{"compound": "monoclinic ordered Sr0.5Ca0.5Bi2O4", "space_group": "Cm", "method": "rev-vdW-DF2", "remark": "doubtful", "reciprocal of the direction-averaged inverse hole effective mass [m0]": 2.209}
{"compound": "hcp Ru", "space_group": "P63/mmc", "method": "DFT-r2SCAN", "density of states within about 0.2 eV of the Fermi energy [states/eV per atom]": 0.785, "Hill shear modulus [GPa]": 207.4, "isotropic Young's modulus in the Voigt–Reuss–Hill (VRH) scheme [GPa]": 517.2, "energy relative to fcc [meV/atom]": -118.9, "ν_VRH": 0.247, "polycrystalline longitudinal elastic wave velocity vl [km/s]": 7.057, "lab value": "shear modulus 172 GPa, Young's modulus 414 GPa (static), Poisson's ratio 0.25 (hcp), longitudinal speed of sound 6530 m/s (hcp, 293 K)"}
{"compound": "tetragonal intermetallic Ru8Al", "space_group": "I4/mmm", "method": "DFT-r2SCAN", "ΔEf [eV/atom]": 0.28}
{"compound": "tetragonal lanthanum platinum boride LaPt3B", "space_group": "P4mm", "method": "DFT-PBEsol", "density of states within about 0.2 eV of the Fermi energy [states/eV per atom]": 0.132, "Hill shear modulus [GPa]": 67.50, "isotropic Young's modulus in the Voigt–Reuss–Hill (VRH) scheme [GPa]": 180.7, "single-crystal elastic constant C11 [GPa]": 262.4, "single-crystal elastic constant C12 [GPa]": 157.8, "single-crystal elastic constant C13 [GPa]": 141.6}
{"compound": "hexagonal zirconium sulfide ZrS", "space_group": "P63mc", "method": "GFN1-xTB (tight binding)", "Hill shear modulus [GPa]": 27.25, "isotropic Young's modulus in the Voigt–Reuss–Hill (VRH) scheme [GPa]": 69.64, "energy per atom referenced to the P4/nmm structure [meV/atom]": -88.62, "ν_VRH": 0.278, "polycrystalline longitudinal elastic wave velocity vl [km/s]": 4.561, "polycrystalline transverse sound velocity [km/s]": 2.531}
{"compound": "triclinic Ga2S2SeTeZn", "space_group": "P1", "method": "SCAN+rVV10", "energy at which optical absorption first reaches 10 per micrometre [eV]": 2.720, "R(589 nm) [%]": 25.92, "refractive index at 589 nm": 3.070, "Im(ñ) at 589 nm": 0.107, "refractive index at 193 nm": 2.117, "Im(ñ) at 193 nm": 2.155}
{"compound": "orthorhombic C2N2", "space_group": "Pbca", "method": "HSE06+D3", "distance from nitrogen to the furthest atom in its first coordination sphere [Å]": 1.153}
{"compound": "Na2TeF6", "space_group": "P312", "method": "DFT-HSE06", "median energy of optical excitations [eV]": 9.562}